Simulation summary

* wurtzite AlN, Ca-Zr pair (Ca_Al–Zr_Al), charge +1, spin 1/2, about C1 symmetry, nucleus: Al with 4 N at 1.85 to 1.90 Å, 1.9 Å from the atom with the most spin, the higher in isotropic coupling's size of 2 such: PBEsol on HSE06 geometries quadrupole coupling eQVzz/h of ²⁷Al 5.21 MHz, net spin on the atom (in its Voronoi cell) -0.002 electrons